We ran r2SCAN meta-GGA on Ir3Zn2Ga2 in R-3m and found that its mean Bader charge on iridium atoms is -0.87 e, its mean Bader charge on zinc atoms is 0.53 e and its mean Bader charge on gallium atoms is 0.77 e.
When Ni(ClO4)2 in R-3, #148 is calculated with r2SCAN+rVV10, the mean Bader charge on nickel atoms is 1.46 e, the mean Bader charge on chlorine atoms is 3.34 e and the mean Bader charge on oxygen atoms is -1.02 e.